[HSE] KNa2P [Fm-3m], (110) surface, 5.1 Å film: ionization potential (IP) = 2.43 eV
[HSE] Hf3 Ir1 Ru2 [P4/mmm] (remark: doubtful: it includes the strain energy of another functional's geometry): heat of formation = -0.99 eV atom⁻¹
[GGA-PBEsol] Al3 Mo1 N6 Nb2 [P3m1], neutral N-site vacancy (next to 1 Mo and 3 Nb), 48-atom supercell (remark: doubtful: the cells may differ in a second way, such as a distortion that only some of them made, so their differences needn't come from the stated change): DOS within ~0.4 eV of EF = 0.365 states/eV per atom
[mBEEF] MgBePb2As4 [I-4]: atomic volume = 26.0 Å³/atom
[HSE06+D3] Bi1 Sb1 Se1 Te2 [P2/m]: mixing energy relative to Sb2SeTe2 and Bi2SeTe2 in the R-3m structure = 2.392 meV per atom
[r²SCAN] Al2 O6 Pb1 Zr1 [P-3m1], (11-20) surface, 5.2 Å thick layer: ionization potential (IP) = 4.73 eV
[SCAN] Al5 As3 Sb2 [Imm2], (010) surface, 10.4 Å thick layer: calculated band gap = 0.80 eV
[GGA-PBEsol] C1 N1 Na1 [Pnma]: heat of formation = -0.11 eV atom⁻¹ [experiment: C1 N1 Na1 (Fm-3m): formation enthalpy -89.79 kJ/mol (298 K)]
[GGA-PBEsol] C1 Ge5 Sn6 [P1], Ge-site Si (site 5 of 5), 1 out of 10: DOS within ~0.4 eV of EF = 0.199 states/eV per atom
[HISS+SOC] Cs2Cd2OSe2 [C2/m], (010) surface, 4.3 Å film (remark: doubtful: it includes the strain energy of another functional's geometry): specific surface energy = 0.29 J/m2
[HSE] NbRuAu [Cmcm], (100) surface, 4.6 Å film: calculated band gap = 0.00 eV
[r²SCAN] NaTl2CrCl6 [P-3m1], (11-20) surface, 13.8 Å film: highest spin moment of any atom = 2.817 Bohr magnetons